DFT results

According to MACE-MPA-0 (machine-learned potential), SrCaTiSnO6 (I-4) (remark: doubtful: the cell and its end members may not have kept one structure) has an E_mix (ref. SrCaTi2O6 and SrCaSn2O6, both I-42m) of -0.840 meV atom⁻¹.